Computed values

- NiRh₂Al₃ (space group P-3m1, No. 164): GGA-PBEsol (remark: doubtful: the cell is unstable against strain in DFT) single-crystal elastic constant C11 304.6 GPa, single-crystal elastic constant C12 161.8 GPa, single-crystal elastic constant C13 120.4 GPa, single-crystal elastic constant C33 353.8 GPa, single-crystal elastic constant C44 20.32 GPa
- Be₂CuGaSe₄ (space group I-42m, No. 121): revTPSS volume per atom 19.4 Å^3/atom
- CaCdOS (space group P6₃mc, No. 186): GGA-PBEsol calculated E_gap 1.69 eV
- NiPtH6 (space group R-3): HSE bulk modulus B_0 36 GPa
- SnPbSi (space group P-3m1, No. 164): GGA-PBEsol bulk modulus B_0 41 GPa
- Y3LuCo4 (space group Cm), at 5 GPa: r2SCAN+SOC density of states within about 0.2 eV of the Fermi energy 0.837 states/eV per atom
- TiTaSnSe6 (space group P3m1), on the lattice of HfTaSnSe6: LDA density of states within about 0.2 eV of the Fermi energy 0.387 states/eV per atom
- YCuOTe (space group P4/nmm, No. 129): HSE volume per atom 18.7 Å^3/atom
- Mo3RuN4 (space group P-3m1): GGA-PBEsol volume per atom 9.8 Å^3/atom
- Ta₃AgAu₂ (space group C2/m, No. 12): PET-OMat-S (machine-learned potential) shear modulus (VRH average) 66.68 GPa, E_VRH 178.3 GPa, largest normal-mode wavenumber at the simulation cell's Brillouin-zone center 160.8 cm^-1, ΔH_mix relative to TaAu (P4/mmm) and TaAg (P4/mmm) -11.39 meV/atom, Poisson's ratio (Voigt–Reuss–Hill average) 0.337, longitudinal wave velocity of the polycrystalline aggregate 4.062 km s⁻¹
- Ca₃NiAl₃Si₂ (space group P-62m, No. 189): MACE-MPA-0 (machine-learned potential) volume per atom 19.4 Å^3/atom
- Cs₂KRhH₆ (space group Fm-3m, No. 225): HSE calculated E_gap 4.09 eV